Compound	Theory	Remark	Height of Zn above the clean surface's top atoms [Å]	Displacement of Zn from the lattice site [Å]	Distance from Zn to the nearest N [Å]	Bader charge of Zn [e]	Largest displacement of a host atom [Å]
Zn at one Ti site 0.2 Å deep in the TiN(100) slab	rev-vdW-DF2	run without spin, though it may be magnetic	0.13	0.30	2.17	1.07	0.06